DFT results

Within r²SCAN, Mg2IrAl [P6_3/mmc] is found to have a colour CIELAB (L*) of 74, a colour CIELAB (a*) of -2, a colour CIELAB (b*) of -8 and a colour CIELAB (C*) of 9.
Within r²SCAN, Zr2CuZn6 [P-3m1] is found to have a colour CIELAB (L*) of 76, a colour CIELAB (a*) of 3, a colour CIELAB (b*) of 4 and a colour CIELAB (C*) of 6.